Computed values

| Crystal | Symmetry | System | Functional | Result |
|---|---|---|---|---|
| Hf4Al11Si | Pmmm | (001) surface, ending in Al over Hf and, on the other side, ending in 2 Al over HfAl | r2SCAN meta-GGA | average surface energy 1.65 J m-2; average isotropic surface stress (positive = tensile) 0.5 N/m |
| Sc₀.₅Ti₀.₅Au₄ | I4/m, No. 87 | random alloy | r2SCAN meta-GGA | avg. NN spacing (Ti–Au) 2.87 Å; avg. NN spacing (Sc–Au) 2.91 Å |
| GdNi₄B(101̄1) | P6/mmm, No. 191 | terminated by Gd over Ni and, on the other side, terminated by Ni over Ni and 2 Ni | r2SCAN meta-GGA | average surface energy 2.11 J m-2; average isotropic surface stress (positive = tensile) 1.5 N/m |
| Ba₂RuH₆(1 1 1) | Fm3̄m, No. 225 | terminated by Ba over 3 H | r2SCAN meta-GGA | computed energy gap at the surface 2.15 eV |